Calculated properties

Q: What does rev-vdW-DF2 give for adsorbed SiH on Rh(111) (remark: this method missed its lab check)?
A: The formation energy (against SiH4(g) and H2(g)) is -1.85 eV.

Q: What does optB88-vdW//rev-vdW-DF2 give for the reaction CH2CHC(O)CHCHCHC* → CH2CHC(O)CHCCHC* + H* on Ni(111) (remark: not checked against measurements; close to its periodic image, so may depend on the cell's size)?
A: The reaction energy (each species adsorbed separately) is 0.25 eV.